Simulation summary

## Mg4Mo2O9 in C2/c
r2SCAN, with a core hole results
site-averaged oxygen 1s XPS binding energy calculated with a core hole: 530.19 eV
ΔEB of O 1s (max − min over sites): 0.45 eV

## spinel CoCr2O4
r2SCAN, with a core hole results
site-averaged oxygen 1s XPS binding energy calculated with a core hole: 529.93 eV
ΔEB of O 1s (max − min over sites): 0.00 eV